vacuum-separated ZrO2 (001) slab containing 6 cation planes and constructed from the antipolar orthorhombic structure (space group Pbca), hkl in the 10.1 × 5.3 × 5.1 Å cell setting, 5 H2O/53 Å² adsorbed on each face by r2SCAN on r2SCAN+rVV10 geometries (remark: not checked against measurements; some molecules are loosely bound and turn easily; sensitive to the arrangement of H) => absolute vacuum-level difference between the two surfaces 1.04 eV
a free-standing (-111) film of 5 cation layers cut from monoclinic (P21/c) HfO2, with 1 H2O taken up on each face per 44 Å² cell by LDA on r2SCAN+rVV10 geometries (remark: not checked against measurements; sensitive to the arrangement of H) => absolute vacuum-level difference between the two surfaces 0.00 eV
unsupported (110) nanosheet comprising 6 cationic layers of t-Hf0.5Zr0.5O2 (P42/nmc), indices based on a 3.6 × 3.6 × 5.2 Å unit cell, layered Hf/Zr ordering, 1 adsorbed HF per face, 26 Å² surface cell by r2SCAN on r2SCAN+rVV10 geometries (remark: not checked against measurements; it may have no barrier to the lower form; sensitive to the arrangement of H; only metastable) => absolute vacuum-level difference between the two surfaces 0.01 eV